Simulation summary

PBE+U+D3(BJ) run on monoclinic Cu2CdSnO4 (copper cadmium tin oxide) (space group C2/m, #12) finished: volume per atom = 14.4 Å³/atom